| crystal | system | functional | remark | isotropic ³¹P hyperfine coupling a [MHz] | axial ³¹P hyperfine coupling b (A∥ = a + 2b) [MHz] |
|---|---|---|---|---|---|
| indium(III) phosphide (InP) | Mg–P complex (Mg_{In}–P_{In}), charge 0, spin 1/2, about C1 symmetry, nucleus: P with 3 In at 2.56 to 2.57 Å and 1 P at 2.64 Å, with the most spin | r²SCAN on HSE06 geometries | the isotropic part lacks core polarization | 773 | 103 |